Task: estimate the r²SCAN result for a neutral missing cesium atom in CsGaS2-mC16 [C2/c] (supercell size: 32 atoms, reference: pure elements).
Answer: formation enthalpy 4.4 eV

Task: estimate the GGA-PBEsol result for the (010) facet of TiIrSi2 [Pmc21] (13.9 Å thick layer).
Answer: N(E) within ~0.2 eV of E_F 0.644 states/eV per atom

Q: What does HSE06@PBE give for the (100) surface of HgZn2S2Se [Imm2] (3.9 Å film)?
A: The electron affinity (EA) is 3.5 eV.

Task: estimate the GGA-PBE result for indium on the aluminum site (site 1 of 3) in Al2O3 [R-3] (1 of 16 replaced).
Answer: calculated maximum gap around the Fermi energy 5.340 eV and calculated occupied-unoccupied gap 5.340 eV
When undoped Al2O3 (α, R-3c) is measured, the band gap is 8.8 eV (300 K).

Q: What does DFT-LDA give for the (11-20) facet of ZnGeO3 ilmenite (7.5 Å thick layer) (remark: doubtful: it includes the strain energy of another functional's geometry)?
A: The surface energy γ is 1.5 J/m².

Q: What does GGA-PBE give for a neutral In interstitial in spinel CdIn2O4 [Fd-3m] (28-atom cell)?
A: The calculated occupied-unoccupied gap is 0.000 eV.

Task: estimate the RPBE result for Ga substituting for Ge in LaPd2Ge2 [I4/mmm] (25% Ga).
Answer: N(E) within ~0.4 eV of E_F 0.626 states/eV per atom

Q: What does rVV10 give for a sheet of BN [P-6m2] (1-layer)?
A: The ionization energy is 5.9 eV.